First-principles data

Ba2MgF6 [P-3m1] by HSE06@PBE => calculated direct band gap 7.624 eV
MgCu4O5 [I-4] by PBEsol => formation energy -0.9 eV per atom